Simulation summary

Se3SnZn (R-3)
functional: M05-2X
calculated minimum vertical band gap: 3.706 eV

Co2IrNb (Amm2)
functional: RPA@r2SCAN
remark: doubtful: it includes the strain energy of another functional's geometry
E_f: -0.28 eV per atom

C3H5NSe2 (P-1), using the C3H5NS2 cell parameters
functional: rVV10
reciprocal of the direction-averaged inverse hole effective mass: 0.871 m_0

Ca2SrTe3 (P-3m1)
functional: HSE12s
E_onset (α = 10 μm⁻¹): 3.444 eV
R at 589 nm: 18.87 %
index of refraction at 589 nm: 2.536
imaginary part of the refractive index at 589 nm: 0.000
index of refraction at 193 nm: 1.974
imaginary part of the refractive index at 193 nm: 2.030

CrHfNi6 (Pmm2)
functional: r2SCAN meta-GGA
average volume per atom: 11.9 Å^3/atom

MoMnAs (P-43m), +0.75% uniaxial strain along [110]
functional: SG4
average volume per atom: 15.1 Å^3/atom

Bi2CaCu2Na2 (R-3m)
functional: DFT (PBEsol)
average volume per atom: 24.3 Å^3/atom

AgCuSe4Y2 (Pm), (001) plane strained biaxially by -1.2%
functional: r2SCAN meta-GGA
reciprocal of the direction-averaged inverse hole effective mass: 0.492 m_0
strain energy: 2.449 meV/atom
average in-plane stress (σxx + σyy)/2 (tensile > 0): -1.293 GPa

orthorhombic SeSn (Pnma), sheared by +3.6% between the [100] and [010] axes
functional: r2SCAN+rVV10
conduction-band effective mass: 0.19 m_0

Au2CuIn4 (C2/m), under an applied pressure of 1 GPa
functional: PET-MAD-S 1.6 (machine-learned potential)
average volume per atom: 20.8 Å^3/atom

B2Ca2O7Si (P-42_1m), uniaxially strained by -2% along [100]
functional: DFT (PBEsol)
calculated band gap: 5.91 eV

spinel CoFe2O4 (Fd-3m)
functional: r2SCAN meta-GGA
average volume per atom: 10.7 Å^3/atom

CaSe (R-3m)
functional: rev-vdW-DF2
conduction-band effective mass: 0.33 m_0

Bi2O2S (Pnnm), under biaxial strain of +1.5% in the (100) plane, other dimensions fixed
functional: rSCAN
remark: doubtful
reciprocal of the direction-averaged inverse hole effective mass: 0.914 m_0

La2NbO8Ta (C2)
functional: DFT (PBEsol)
E_f: -3.27 eV per atom

CoFe4Ni2 (Fmm2), under biaxial strain of +3% in the (001) plane, other dimensions fixed
functional: r2SCAN meta-GGA
magnetization M: 2.05 μB per atom